compound & space group & case & functional & remark & result \\
\hline
c-BAs & - & complex formed by an As-on-B antisite defect and an As-on-B antisite defect, most stable geometry for each charge state & HSE06 & not checked against measurements & CTL (+1/0) referenced to the valence band edge, cell volume changed hydrostatically by -1.5% 0.987 eV; CTL (+1/0) referenced to the valence band edge, cell volume changed hydrostatically by +1.5% 0.994 eV; defect level E(+1/0) − Ev in the most stable orientation, uniaxially stressed along [110] to -1% strain 0.919 eV; defect level E(+1/0) − Ev in the most stable orientation, uniaxially stressed along [110] to +1% strain 0.952 eV \\
additional molybdenum atom in the amorphous TeO2 matrix & - & charge state 0, averaged over cells & r²SCAN+rVV10 on r²SCAN geometries & not checked against measurements; a learned potential made the glass; a saddle is unconfirmed; a lower path may be missing & diffusion barrier for 10 Å of travel starting at the global-minimum site 4.79 eV \\
MgO & Fm-3m & Na on Mg's site next to a vacancy of Mg, charge -1, spin 1, about C2v symmetry, nucleus: Mg with 6 O at 2.02 to 2.17 Å, 2.17 Å from the atom with the most spin, mean of 2 alike & PBEsol on HSE06 geometries & - & ²⁵Mg NQCC 1.73 MHz; atomic spin population (Voronoi partitioning) 0.007 electrons \\
amorphous In-Zn oxide (In:Zn = 1:2) & - & Zn atom (neighbours O at 1.97, 1.97 and 1.97 Å; H at 1.73 Å; nearest metal In at 3.00 Å; 1.73 Å from the defect) at an O vacancy with two H 4.3 Å away (charge 0; as two H on metals; the missing O was bonded to 4 In; the metals nearest to the vacant site are In at 2.2 Å, In at 2.7 Å, In at 2.7 Å, In at 2.9 Å and Zn at 3.0 Å) & r2SCAN & such values missed their lab check; a learned potential made the glass; includes a lasting rearrangement of the glass & C_Q (e²qQ/h) of ⁶⁷Zn 16.5 MHz; electric-field-gradient (EFG) asymmetry η 0.64 \\
polar orthorhombic (space group No. 29) ZrO2 with Mg on 3.12% of cation sites, compensating V_O on 1.56% and uncompensated V_O on 3.12% of O sites & - & mechanically free, single Zr31MgO61 SQS, monodomain, long axis as 1, polarization as 3, sign of P taken from the fluorite reference & PBEsol & not checked against measurements & piezoelectric modulus e31 -0.61 C/m2; piezoelectric modulus e32 -1.28 C/m2; piezoelectric modulus e15 0.04 C/m2; piezoelectric modulus e24 1.04 C/m2 \\
ZrSi2 (100) & No. 63 & C49 structure, axes c < a < b, 16.6 Å slab relaxed in the 1×1 cell, cut through an atomic plane whose atoms are split between the two faces, 1 Zr + 1 Si per cell outermost on one face and 1 Zr + 3 Si per cell on the other, face with 1 Zr + 1 Si per cell outermost, Si atom 1.66 Å below the outermost atom & r2SCAN & r2SCAN probably overstates the clean faces' magnetism & z − z_bulk (z along the outward surface normal) 0.14 angstrom; displacement parallel to the surface from the ideal bulk site 0.51 angstrom; net Bader charge -1.09 e; nearest-neighbor Si-Si distance 2.394 angstrom; atomic moment μat 0.00 μ_B \\
MoC & P-6m2 & Na migration by the vacancy mechanism, on Mo's site, paired with a vacancy of Mo & optB86b-vdW on r²SCAN geometries & not checked against measurements; the host rearranges differently round the pair and the lone vacancy & binding energy of the solute–vacancy pair (positive values mean binding) 1.10 eV \\
SiH2I2* → SiH2I* + I* on the Si-terminated tetragonal WSi2(112) surface with 4.0 N(CH3)2/nm² preadsorbed & - & surface cell area 1.24 nm² & harmonic transition-state theory on RPBE//rev-vdW-DF2 & the barrier may be too high, as the path starts above the reactants' lowest state; the saddle has no imaginary mode on a rigid slab; the layer rearranges into a higher form than its reference, and a lower one may exist; the reactant is unbound in this method, so this means little & log10 kf(200 °C) in s⁻¹ -11.1; log10 kf(300 °C) in s⁻¹ -7.1; log10 kf(400 °C) in s⁻¹ -4.2 \\